Crystal, Symmetry, System, Functional, Remark, Result
Cd3Hg2S4Te, Imm2, -, HSE06, doubtful, hole mass (harmonic mean over directions) 0.514 m_e
Re2S3Te, Pm, -, rev-vdW-DF2, -, volume 20.1 Å³/atom
orthorhombic Sn3Si2, Imm2, under uniaxial strain of +1% in the [010] direction, GFN1-xTB (tight binding), -, volume 28.6 Å³/atom
TiZrZn2, P4/mmm, -, HSE06, -, bulk modulus 115 GPa